HSE06 gives a vacant oxygen site next to hafnium incorporated on the aluminum sublattice (Va_O–Hf_Al) in θ-aluminum oxide (C2/m) a total magnetic moment in charge state +1 of 0 Bohr magnetons, a total magnetic moment in charge state 0 of 1 Bohr magnetons and a total magnetic moment in charge state -1 of 0 Bohr magnetons.
r²SCAN predicts that Ba2AuZn (Amm2) has an electric field gradient Vzz at Au of -17.9 ×10²¹ V/m², an EFG asymmetry parameter η at the Au site of 0.96, an Au NQCC (absolute value) of 237 MHz and a highest Au NQR frequency of 135 MHz.
r²SCAN predicts that hexagonal Zr-Ti compound ZrTi5 (P-62m) has an electron population outside the atomic regions per formula unit of 0.28.
HSE06 + spin-orbit coupling gives an In0.5625Al0.125Ga0.3125As0.75Sb0.25/InAs heterostructure, (110) orientation, at the in-plane lattice constant of InAs a conduction-band offset (second layer minus the first layer) of -0.239 eV and a calculated bandgap of the first layer of 0.335 eV.